With RPBE//rev-vdW-DF2, we obtain for an adlayer of atomic N on Mo(111) (1.2 nm² cell) (remark: the surface itself rearranges) an average formation energy per adsorbed species at 20.8 per square nanometre, relative to N₂ in the gas phase of -0.26 eV.